strontium titanate (No. 167), V_Sr center, at the allowed chemical potentials that minimize its formation energy by r2SCAN with HSE06 band edges (remark: further charges may be stable; By its imaginary polar vibration the perfect crystal would distort at 0 K, and these numbers are for the undistorted form) → defect formation enthalpy with the Fermi energy at midgap 1.21 eV
AgCu2PSe4 (I-42m), Ni on Cu's site by r2SCAN with HSE06 band edges → unpaired-spin count for q = +1 2, unpaired-spin count for q = 0 1, unpaired-spin count for q = -1 0.00